| formula | case | method | remark | SAM thickness (uncoated surface's top atom to molecules' top atom, H atoms excluded) [Å] |
|---|---|---|---|---|
| bare Ir(111) surface | ordered monolayer of the carboxylic acid C9H18O2 (R-COOH → RCOO* + ½ H2, R = octyl), grafting density 4.49 molecules/nm², 2 per simulation cell | rev-vdW-DF2 | this kind of calculation missed its lab check | 11.4 |
| bare Co(0001) surface | ordered monolayer of the phosphonic acid C18H39O3P (R-PO(OH)2 → RPO3H* + ½ H2, R = octadecyl), grafting density 3.17 molecules/nm², 1 per simulation cell | rev-vdW-DF2 | this kind of calculation missed its lab check | 15.5 |
| H-passivated Ge(111) surface with one H per top-layer Ge | ordered monolayer of the alkyne C6H10 (Ge-H* + R-C≡CH → Ge-CH=CHR*, R = butyl), grafting density 3.61 molecules/nm², 1 per simulation cell | rev-vdW-DF2 | this kind of calculation missed its lab check | 5.8 |
| bare Au(111) | ordered monolayer of the carboxylic acid C3H6O2 (R-COOH → RCOO* + ½ H2, R = ethyl), 4.58 molecules per nm², 1 per cell | rev-vdW-DF2 | this kind of calculation missed its lab check; without the herringbone reconstruction | 4.2 |